## Sc_Co defect 0.1 Å beneath the Co/Si-terminated (100) surface of CoSi, Sc relaxes off the site
rev-vdW-DF2 results
height of Sc relative to the top atomic plane of the clean surface: 0.73 Å
Sc offset from the lattice site: 0.80 Å
Sc–Si nearest-neighbour distance: 2.61 Å
Sc–Co nearest-neighbour distance: 2.84 Å
net charge on scandium (Bader partitioning): 1.34 e
maximum displacement of the host atoms: 0.24 Å